Computed values

An yttrium vacancy in YAG (yttrium aluminum garnet) in Ia-3d was studied in r²SCAN with HSE06 band edges, where its 0–0 transition energy for electron capture starting from charge state -2 equals 3.53 eV, its lattice reorganization energy λ (e⁻ capture, initial q = -2) equals 1.29 eV, its mean phonon energy ħω for electron capture at q = -2 equals 66 meV, its Huang–Rhys factor S (lower bound, electron capture, q = -2) equals 19.4, its classical activation energy for non-radiative electron capture by a centre of charge -2 equals 0.97 eV and its E_em (radiative e⁻ capture, initial charge -2) equals 2.24 eV. The (101) surface of EuCu in Pnma (ending in Eu over Eu and Cu) was studied in r2SCAN, where its γ_surf equals 0.72 J/m^2. Within r2SCAN, the (11-20) surface of LaCuO3 in R-3c (ending in 2 O over O) is found to have a surface relaxation Δz of the outer O atoms (relative to the slab center, outward positive) of -0.24 Å. The copper-beryllium pair (Cu_Ga–Be_Ga) in zinc-blende gallium(III) arsenide was studied in HSE06, where its E_b (p-type limit, E_F = E_v, energy cost of separating the pair) equals 0.04 eV, its E_b (E_F = E_v + E_g/2, energy cost of separating the pair) equals -0.44 eV, its E_b (n-type limit, E_F = E_c, energy cost of separating the pair) equals -0.58 eV and its E_b (neutral defects, energy cost of separating the pair) equals 0.04 eV. The (10-1) surface of α-Cu2P2O7 in C2/c (ending in O over O (out of CuO), O (out of PO), P (out of PO), Cu (out of CuO) and O, from the bulk band edges) was studied in HSE06, where its ionisation energy equals 9.46 eV. the (-111) Cu2C3N3H5I2 surface in P-1 (HI termination above H and, on the other side, H termination above N) was studied in r²SCAN+rVV10, where its position of filled surface states above the valence band edge equals 0.12 eV and its tensile surface stress averaged over both faces and all in-plane directions equals 0.0 N/m. Within r²SCAN with HSE06 band edges, interstitial lithium in Li8N2Te in I4_1md (in the growth that favours it most) is found to have a defect formation energy of the +1 charge state for E_F at the valence band edge of -0.81 eV and a defect formation energy of the 0 charge state for E_F at the valence band edge of 2.40 eV. A randomly mixed alloy of CuAlSe0.75Te1.25 in I-42d was studied in r²SCAN+rVV10, where its mean first-shell distance R for Cu–Te pairs equals 2.56 Å, its mean first-shell distance R for Cu–Se pairs equals 2.44 Å, its mean first-shell distance R for Al–Te pairs equals 2.61 Å and its mean first-shell distance R for Al–Se pairs equals 2.43 Å. Within r2SCAN, the (0001) UFe3B2 surface in P6/mmm (a half-occupied layer of Fe termination above UB2) is found to have a U magnetic moment (topmost sites, within atomic spheres) of 1.24 μB. A lanthanum vacancy in La3CuSnSe7 in P6_3 (in the growth that favours it most) was studied in r²SCAN+rVV10 with HSE06 band edges, where its defect formation energy of the +1 charge state for E_F at the valence band edge equals 2.50 eV, its defect formation energy of the -2 charge state for E_F at the valence band edge equals 3.76 eV and its defect formation energy of the -3 charge state for E_F at the valence band edge equals 4.86 eV. the (011) ScVPt2Sn2 surface in Pmn2_1 (Sn termination above ScPtSn) was studied in r2SCAN, where its electron work function equals 4.05 eV. the (110) trimanganese silicide surface in Fm-3m (Mn3Si termination above Mn3Si) was studied in r2SCAN, where its electron work function equals 4.74 eV. A randomly mixed alloy of ScTa0.5Nb0.5O4 in P2/c was studied in HSE06, where its computed energy gap equals 5.30 eV. the (111) YPd3S4 surface in Pm-3n (a half-occupied layer of Y termination above Pd3S4) was studied in r2SCAN, where its electron work function equals 4.70 eV. the (010) CsBiGeS4 surface in P2_1/c (a half-occupied layer of S termination above a half-occupied layer of S, S, Bi, Ge, Cs2S2, Ge, Bi, S and 2 S, from the bulk band edges) was studied in HSE06, where its conduction band minimum below the vacuum level equals 3.78 eV. the (201) Ba4MnGa2S6F4 surface in Cmce (S termination above Ga, from the bulk band edges) was studied in HSE06, where its conduction band minimum below the vacuum level equals 1.40 eV. A randomly mixed alloy of Ag0.25Cu0.75InTe2 in I-42d was studied in r²SCAN+rVV10, where its mixing energy equals 3.3 meV atom⁻¹, its interaction parameter of mixing Ω_mix equals 0.070 eV per shared site, its theoretical density equals 6.02 g/cc and its excess volume relative to Vegard's law equals 0.0 %. Within HSE06, Sc on W's site in Sc2WO6 in P42/mnm (remark: further charges may be stable) is found to have a (2-/3-) charge transition level above the VBM of 0.92 eV and a (2-/3-) charge transition level below the CBM of 3.01 eV. Within HSE06, the (110) silicon dioxide surface in Cc (O termination above Si, from the bulk band edges) is found to have a conduction band minimum below the vacuum level of 3.20 eV. Measurements on SiO2 (phase not stated) find an electron affinity of 0.9 eV. the (110) KAu(SO4)2 surface in C2/c (K termination above 2 O) was studied in r2SCAN, where its direction-averaged surface stress (tensile positive) equals 0.1 N/m. Within r2SCAN, the (001) monostrontium ruthenate surface in C2/m (Sr termination above O) is found to have a γ_surf of 0.98 J/m^2. the (100) Ca3BN3 surface in P4/mmm (a half-occupied layer of Ca2N termination above CaBN2, from the bulk band edges) was studied in HSE06 (remark: The ionisation energy lies outside the usual range, so it may be wrong), where its ionisation energy equals 1.98 eV. Within r2SCAN, a neutral lanthanum vacancy in lanthanum oxysulphate in C2/c (La-rich) is found to have a formation energy before relaxation of 15.80 eV and a change in total magnetization of 1 μB. the (110) CuZn2InSe4 surface in I-42m (CuInSe2 termination above Se, from the bulk band edges) was studied in r2SCAN, where its conduction band minimum below the vacuum level equals 4.48 eV.